AgCa₂LiBr₆ (R3, rhombohedral), +3% uniaxial strain along [1-100] / PBEsol / wavenumber of the lowest-lying optical phonon at the Brillouin zone centre (negative if imaginary) 42.25 cm-1
In₅YO₉ (Cm, monoclinic) / r2SCAN+D3(BJ)-ATM / electron effective mass m* 0.23 m0
ZrHf3N4 (I4/mmm) / PET-MAD-S 1.6 (machine-learned potential) / bulk elastic modulus 225 GPa
HfSiC₂ (P3m1, trigonal), +0.5% uniaxial strain along [0001] / PBEsol on HSE06 bands with spin–orbit coupling / μn (∥ stress, 300 K) 137.5 cm²/Vs / Tr(μh)/3 at T = 300 K 44.73 cm²/Vs / μp (∥ stress, 300 K) 27.43 cm²/Vs / average hole mobility perpendicular to the stress at 300 K 53.38 cm²/Vs
Rb₃FrTeSe (I2₁2₁2₁, orthorhombic) / PBEsol / average volume per atom 48 Å³ per atom
TlMgAsCl₆ (P312, trigonal), on the lattice of MgTlSbCl6 / r2SCAN / wavenumber of the lowest-lying optical phonon at the Brillouin zone centre (negative if imaginary) 19.59 cm-1
InPd₅ (R32, rhombohedral) / PET-OMat-S (machine-learned potential) / wavenumber of the lowest-lying optical phonon at the Brillouin zone centre (negative if imaginary) 72.72 cm-1
PbBePAs (I2₁2₁2₁, orthorhombic) / PBEsol / N(E) within ~0.2 eV of EF 0.049 states/eV per atom / G_Hill 38.16 GPa / polycrystalline Young's modulus (Hill) 95.72 GPa / νH 0.254 / vL (polycrystal) 4.336 km s⁻¹ / transverse acoustic velocity vT in polycrystalline form 2.489 km s⁻¹
Pb₂AgBr₅ (C2/c, monoclinic), at 2 GPa / HSE06 / calculated Eg^dir 3.006 eV
KGaO2 (P-3m1) / r2SCAN / formation enthalpy -1.9 eV per atom
Hf₂Se₄Br₃Cl (P1, triclinic) / HSE06+D3(BJ) / calculated Eg 2.3 eV
Ca₂SrSe₃ (P3̄m1, trigonal) / r2SCAN / harmonic mean of the directional hole effective masses 0.442 m0
InNaRb₂Br₄ (P2/m, monoclinic) / PBEsol / transverse acoustic velocity vT in polycrystalline form 1.406 km s⁻¹ / ΘD (elastic) 143.0 K
ZnPb₂HgTe₄ (C2/m, monoclinic) / r2SCAN+rVV10 / N(E) within ~0.2 eV of EF 0.186 states/eV per atom
VTa₅ (P4/mmm, tetragonal), +3% uniaxial strain along [110] / PET-OMat-S (machine-learned potential) / wavenumber of the lowest-lying optical phonon at the Brillouin zone centre (negative if imaginary) 45.41 cm-1
CdHg4SeTe4 (R3m) / r2SCAN+D3(BJ) / calculated Eg 0.0 eV